SnS-type Janus monolayer SnSiSe$_2$ having Si–Se atoms on the top face and Sn–Se atoms on the bottom face, uniform P reversal, clamped lattice by DFT-LDA (remark: not checked against measurements) => energy barrier for polarization reversal 86.98 meV per 4-atom cell